Simulation summary

Within HISS, V_O defect in the interface region of a-SiO2 on a-InGaZnO4 (0.8 Å into the amorphous InGaZnO4 from interface 1) (remark: one site in one model; a metastable level in HSE06; the glass itself may hold the carrier; the same calculation in HSE06 missed its lab check) is found to have a Fermi level above the amorphous InGaZnO4 VBM at which charge states +1 and 0 have equal formation energy of 3.26 eV.
Within DFT (r2SCAN), an O vacancy near the interface of amorphous Al2O3 on amorphous InGaZnO4 (1.6 Å into the amorphous InGaZnO4 from interface 2, at a site bonded to 2 In + 2 Zn) (remark: one site in one model; a metastable level in HSE06; the glass itself may hold the carrier; includes a wider rearrangement of the stack; the same calculation in HSE06 missed its lab check) is found to have a Fermi level above the amorphous InGaZnO4 VBM at which charge states +1 and 0 have equal formation energy of 1.41 eV.